{"formula": "amorphous InZnO_x (In/Zn = 1/5)", "case": "Zn atom (bonded to 4 O; 2.28 Å from the defect) at interstitial H (charge -1; as a hydroxyl; nearest metals Zn at 2.3 Å, Zn at 2.4 Å, Zn at 2.4 Å, Zn at 2.5 Å and In at 2.8 Å)", "xc": "HSE06 on r2SCAN geometries", "remark": "such values missed their lab check; a learned potential made the glass; it may ionize in a larger cell; metals trap two of the electrons, and in HSE06 such forms are almost never as stable as charge +1", "zinc-67 quadrupolar coupling C_Q [MHz]": -8.2}
{"formula": "non-crystalline In–Ga–Zn oxide with [In]:[Ga]:[Zn] = 5:1:3", "case": "Zn atom (bonded to 5 O; 3.70 Å from the defect) at interstitial H (charge -1; as H on metal; nearest metals In at 1.8 Å, Zn at 1.9 Å, In at 2.7 Å, Zn at 2.8 Å and Zn at 3.6 Å)", "xc": "DFT (r2SCAN)", "remark": "such values missed their lab check; a learned potential made the glass; usually not the lowest form at this charge", "zinc-67 quadrupolar coupling C_Q [MHz]": 19.3, "quadrupole asymmetry parameter η": 0.39}
{"formula": "a-InGaZnO₄", "case": "Zn atom (bonded to 4 O; 2.63 Å from the defect) at an O vacancy (charge +2; the missing O was bonded to 1 Ga and 3 Zn; nearest metals Zn at 2.1 Å, Zn at 2.6 Å, Zn at 2.7 Å, Ga at 2.9 Å and In at 3.5 Å)", "xc": "LAK on r2SCAN geometries", "remark": "such values missed their lab check; a learned potential made the glass", "zinc-67 quadrupolar coupling C_Q [MHz]": -32.1}
{"formula": "amorphous GaZnO_x (Ga/Zn = 1/2)", "case": "Zn atom (neighbours O at 1.91, 1.92, 1.98 and 2.31 Å; nearest metal Ga at 2.78 Å; 2.52 Å from the defect) at an O vacancy (charge +2; the missing O was bonded to 1 Ga and 2 Zn; nearest metals Zn at 2.5 Å, Zn at 2.5 Å, Ga at 2.9 Å, Ga at 3.1 Å and Ga at 3.4 Å)", "xc": "DFT (r2SCAN)", "remark": "such values missed their lab check; a learned potential made the glass; includes a lasting rearrangement of the glass", "zinc-67 quadrupolar coupling C_Q [MHz]": 54.2, "quadrupole asymmetry parameter η": 0.20}
{"formula": "amorphous In-Ga-Zn oxide (In:Ga:Zn = 2:1:1)", "case": "Zn atom (bonded to 4 O; 3.80 Å from the defect) at an O vacancy (charge +2; the missing O was bonded to 3 In; nearest metals In at 2.2 Å, In at 2.5 Å, Ga at 2.7 Å, Zn at 2.7 Å and Zn at 2.8 Å)", "xc": "LAK on r2SCAN geometries", "remark": "such values missed their lab check; a learned potential made the glass; includes a lasting rearrangement of the glass", "zinc-67 quadrupolar coupling C_Q [MHz]": 18.8}
{"formula": "non-crystalline In–Ga–Zn oxide with [In]:[Ga]:[Zn] = 4:2:3", "case": "Zn atom (bonded to 4 O; 3.43 Å from the defect) at interstitial H (charge -1; as H on metal; nearest metals In at 1.9 Å, Ga at 2.0 Å, Ga at 2.1 Å, Ga at 2.8 Å and Zn at 3.4 Å)", "xc": "DFT (r2SCAN)", "remark": "such values missed their lab check; a learned potential made the glass; usually not the lowest form at this charge", "zinc-67 quadrupolar coupling C_Q [MHz]": -19.9, "quadrupole asymmetry parameter η": 0.33}
{"formula": "non-crystalline In–Ga–Zn oxide with [In]:[Ga]:[Zn] = 1:2:1", "case": "Zn atom (bonded to 4 O; 2.35 Å from the defect) at interstitial H (charge -1; as a hydroxyl; nearest metals Zn at 2.3 Å, Zn at 2.4 Å, Ga at 2.5 Å, In at 2.7 Å and In at 3.0 Å)", "xc": "HSE06 on r2SCAN geometries", "remark": "such values missed their lab check; a learned potential made the glass; metals trap two of the electrons, and in HSE06 such forms are almost never as stable as charge +1", "zinc-67 quadrupolar coupling C_Q [MHz]": 22.8}
{"formula": "non-crystalline In–Ga–Zn oxide with [In]:[Ga]:[Zn] = 1:1:4", "case": "Zn atom (bonded to 4 O; 3.95 Å from the defect) at interstitial H (charge -1; as H on metal; nearest metals Zn at 1.7 Å, In at 1.9 Å, Zn at 2.5 Å, In at 2.9 Å and Zn at 3.2 Å)", "xc": "DFT (r2SCAN)", "remark": "such values missed their lab check; a learned potential made the glass; usually not the lowest form at this charge", "zinc-67 quadrupolar coupling C_Q [MHz]": 22.6, "quadrupole asymmetry parameter η": 0.23}
{"formula": "non-crystalline In–Ga–Zn oxide with [In]:[Ga]:[Zn] = 4:1:1", "case": "Zn atom (bonded to 4 O; to 5 O without the defect; 2.59 Å from the defect) at an O vacancy (charge +2; the missing O was bonded to 3 In and 1 Zn; nearest metals In at 2.4 Å, In at 2.6 Å, Zn at 2.6 Å, In at 2.7 Å and In at 3.3 Å)", "xc": "HSE06 on r2SCAN geometries", "remark": "such values missed their lab check; a learned potential made the glass", "zinc-67 quadrupolar coupling C_Q [MHz]": 38.6}
{"formula": "amorphous InZnO_x (In/Zn = 2/1)", "case": "Zn atom (bonded to 4 O; 3.72 Å from the defect) at an O vacancy holding one H (charge -1; as H on metal; the missing O was bonded to 3 In and 1 Zn; nearest metals In at 1.8 Å, In at 2.0 Å, Zn at 2.1 Å, In at 3.2 Å and In at 3.4 Å)", "xc": "LAK on r2SCAN geometries", "remark": "such values missed their lab check; a learned potential made the glass; it may ionize in a larger cell; metals trap two of the electrons, and in HSE06 such forms are almost never as stable as charge +1; includes a lasting rearrangement of the glass", "zinc-67 quadrupolar coupling C_Q [MHz]": -33.5}
{"formula": "non-crystalline In–Ga–Zn oxide with [In]:[Ga]:[Zn] = 2:2:1", "case": "Zn atom (bonded to 4 O; to 5 O without the defect; 3.96 Å from the defect) at interstitial H (charge -1; as a hydroxyl; nearest metals Ga at 2.3 Å, In at 2.6 Å, In at 2.7 Å, Ga at 2.7 Å and In at 2.9 Å)", "xc": "DFT (r2SCAN)", "remark": "such values missed their lab check; a learned potential made the glass; the structure isn't a minimum in HSE06; metals trap two of the electrons, and in HSE06 such forms are almost never as stable as charge +1", "zinc-67 quadrupolar coupling C_Q [MHz]": 23.0, "quadrupole asymmetry parameter η": 0.43}
{"formula": "amorphous GaZnO_x (Ga/Zn = 1/1)", "case": "Zn atom (bonded to 4 O; 2.68 Å from the defect) at an O vacancy holding two H (charge +2; as one H on metal and a hydroxyl; the missing O was bonded to 2 Ga and 1 Zn; nearest metals Ga at 1.7 Å, Ga at 2.1 Å, Zn at 2.2 Å, Zn at 3.3 Å and Zn at 3.5 Å)", "xc": "DFT (r2SCAN)", "remark": "such values missed their lab check; a learned potential made the glass", "zinc-67 quadrupolar coupling C_Q [MHz]": -23.6, "quadrupole asymmetry parameter η": 0.26}